Computed values

A sheet of Mo₂VSe₅Te in Cm (1 layer) was studied in DFT (LDA), where its magnetization M equals 0.10 μB per atom.